Calculations on the reaction O-H* + BCl3 → O-BCl2* + HCl (first ligand exchange) on hydroxylated monoclinic HfO₂ (001) with a bridging OH density of 7.6 nm⁻² (simulation cell of area 1.06 nm²) with RPBE//r²SCAN+rVV10 (remark: r2SCAN+rVV10 missed its lab check on barriers; a higher saddle may lie on the way; a lower path may exist) yield a barrier height ΔE‡ referenced to the adsorbed reactant state of 0.82 eV, an energy of the transition state with respect to the infinitely separated reactants of 0.27 eV and a reverse reaction barrier, measured from an intermediate of 1.46 eV.
Calculations on the reaction NH3(g) → NH2* + H* (dissociative adsorption; NH2 goes to the Ge adatom and H to the Ge rest atom) at an adatom and the nearest rest atom (bare Ge and bare Ge) on clean Ge(111)-2x2, adatom model (surface supercell of 1.66 nm²) with RPBE//r²SCAN+rVV10 (remark: r2SCAN+rVV10 missed its lab check on barriers) yield a forward reaction barrier from the adsorbed state of 1.02 eV, a TS energy vs. separated reactants of 0.90 eV and an E_a,rev of 0.88 eV.